Calculated properties

rev-vdW-DF2 gives Hacac* on Mo(110) (Hacac: acetylacetone (enol)) a d_min(H–Mo), adsorbate H to surface Mo of 2.04 Å, a d_min(C–Mo), adsorbate C to surface Mo of 2.23 Å, a d_min(O–Mo), adsorbate O to surface Mo of 2.04 Å, a longest C-C bond length in the adsorbate of 1.50 Å, a longest intra-adsorbate C-O bond length of 1.46 Å and a C–H bond length in the adsorbate of 1.16 Å.

r²SCAN predicts that bismuth on the indium site in bixbyite indium oxide (Ia-3) (In site, CN = 6 (O), d_avg = 2.19 Å, M = 0 μB (q = +2), 1 μB (q = +1), metastable at q = +2) has a configuration-coordinate difference ΔQ between the q = +2 and q = +1 equilibrium geometries of 1.46 amu^½ Å and a ΔR_max between charge states +2 and +1 of 0.11 Å.

r²SCAN gives an O atom (bonded to 1 In and 2 Ga; 3.56 Å from the defect) at an O vacancy holding one H (charge -1; as H on metal; the missing O was bonded to 1 In and 2 Ga; nearest metals Ga at 2.0 Å, In at 2.1 Å, Ga at 2.2 Å, Ga at 2.6 Å and Ga at 3.4 Å) in amorphous phase of In-Ga-Zn-O with 2:3:1 cation stoichiometry (remark: not checked against measurements; a learned potential made the glass; it may ionize in a larger cell; metals trap two of the electrons, and in HSE06 such forms are almost never as stable as charge +1; without the cell's charged background, about 0.2 eV higher per unit of positive charge; with the core hole its sign may differ) an O 1s XPS binding energy shift (initial-state approximation) referenced to the mean of all O sites in the defect-free film of -0.13 eV and an initial-state O 1s core-level binding energy shift relative to the same atom in the defect-free structure of 0.04 eV.

transition-state theory on optB88-vdW//r2SCAN+rVV10 predicts that tetrakis(ethylmethylamido)hafnium adsorbed on a full inhibitor layer of trimethoxy(propyl)silane (bound by Si(nPr)(OMe)3 → SiC6H15O3* + ½ H2; 1.9 per nm²), less one molecule per cell, on clean Ru(0001) (1.57 nm² supercell) (remark: not checked against measurements; the inhibitors move aside, over an unknown barrier; with estimated vibrations) has an Arrhenius desorption activation energy of the intact molecule at 250 °C of 1.92 eV, a log10 of the rate constant for non-dissociative desorption in s⁻¹ at 150 °C of 0.9, a log10 of the rate constant for non-dissociative desorption in s⁻¹ at 250 °C of 5.3 and a log10 of the rate constant for non-dissociative desorption in s⁻¹ at 350 °C of 8.3.

r2SCAN ΔSCF predicts that a Ga atom (with a share of the trapped electrons; neighbours O at 1.86, 1.89 and 1.91 Å; nearest metal Ga at 2.50 Å; 1.34 Å from the defect) at an O vacancy (charge 0; the missing O was bonded to 2 Ga and 1 Zn; nearest metals Ga at 1.3 Å, Ga at 1.7 Å, Zn at 2.3 Å, Ga at 3.1 Å and Zn at 3.1 Å) in amorphous In-Ga-Zn oxide (In:Ga:Zn = 1:3:6) (remark: not checked against measurements; a learned potential made the glass) has a ΔBE(Ga 2p) relative to the Ga mean in the defect-free film of -0.33 eV.

LAK on r2SCAN geometries gives an In atom (bonded to 6 O at 2.10 to 2.34 Å) in amorphous In-Ga-Zn oxide (In:Ga:Zn = 3:1:2) (defect-free, quenched sample 3) (remark: such values missed their lab check, which had only other elements; a learned potential made the glass; the sign means little, as η is near 1) a ¹¹⁵In quadrupolar coupling constant C_Q of -239 MHz.

rev-vdW-DF2 gives CHCHCHCHCHC adsorbed on Si-terminated C49-TiSi2(021) (axes a < c < b) (remark: this method missed its lab check) a formation energy ΔEf with respect to gaseous CH4 and H2 of 6.28 eV.

r2SCAN+rVV10 gives butylamine adsorbed on clean Cu(111) (0.88 nm² supercell) a d_min(N_molecule–Cu_surface) of 2.10 Å and a net Bader charge of the adsorbed molecule of 0.06 e.